Computed values

At the r²SCAN+D3(BJ) level, beryllium dichloride (BeCl$_2$) (P-3m1) shows a formation energy of -1.4 eV/atom. Measurements on BeCl2 (phase not stated) find a formation enthalpy of -490.4 kJ/mol (298.15 K).
According to r²SCAN+D3(BJ), Sn$_2$Au$_7$Rb$_4$ (R-3m) (uniaxial [0001] strain of +0.75%) has a density of states within about 0.4 eV of the Fermi level of 0.244 states/eV per atom.
At the DFT (PBE) level, Nb$_3$CN$_2$ (Immm) shows a density of 8.023 g/cm³ and a mean distance to the nearest neighbour of 2.188 Å.
At the PW91 level, C40 chromium disilicide (P6$_2$22) shows a formation energy of -0.3 eV/atom. When it is measured, the formation enthalpy is -80 kJ/mol (298 K).
At the PET-OMat-S (machine-learned potential) level, Sr5Si3 (I4/mcm) (+0.5% biaxial strain in the (001) plane) shows an energy relative to the unstrained cell of 0.238 meV/atom and a mean in-plane stress, positive in tension of 0.250 GPa.
According to rev-vdW-DF2, PbSi3C3Sn (P3m1) (-1.6% biaxial strain in the (0001) plane) has a volume of 15 Å³/atom.
At the SevenNet-0 (machine-learned potential) level, HgCd$_7$Se$_8$ (Cm) shows a formation energy of -0.6 eV/atom.
According to MACE-MPA-0 (machine-learned potential), RuTiBa$_2$O$_6$ (P4/mmm) has a shear modulus (Hill average) of 79.53 GPa, a Young's modulus (Hill average) of 205.1 GPa, an elastic constant C11 of 249.5 GPa, an elastic constant C12 of 121.3 GPa, an elastic constant C13 of 120.0 GPa and an elastic constant C33 of 241.9 GPa.
At the PET-OMAD-S (machine-learned potential) level, Al$_2$Ga$_2$PAs$_3$ (P-4m2) shows a formation energy of -0.4 eV/atom.
At the HSE06@PBE level, W2S3Se (P3m1) (-1% biaxial strain in the (0001) plane) shows a computed band gap of 1.3 eV.
According to DFT (PBEsol), TaSiCSn (P3m1) (keeping the GeSiCSn lattice) has a density of states within about 0.2 eV of the Fermi level of 0.619 states/eV per atom.
At the HSE03 level, wurtzite aluminum monophosphide (P6$_3$mc) shows a computed smallest direct gap of 2.965 eV. Experimentally, AlP (zincblende, F-43m) has a smallest direct gap of 3.63 eV (4 K, optical).
According to LAK, AlV$_4$C$_3$ MAX phase (under biaxial strain of +1.5% in the (0001) plane) has a density of states within about 0.4 eV of the Fermi level of 0.434 states/eV per atom.
At the SevenNet-l3i5 (machine-learned potential) level, SiSn (P6$_3$/mmc) shows a formation energy of 0.4 eV/atom.
According to DFT (PBEsol), cubic yttrium sesquioxide (under biaxial strain of -1.2% in the (001) plane) has an energy relative to the unstrained cell of 3.096 meV/atom and a mean in-plane stress, positive in tension of -2.703 GPa.
At the DFT (LDA) level, a two-dimensional (2D) nanosheet of HfSTe shows a density of states within about 0.2 eV of the Fermi level of 0.218 states/eV per atom.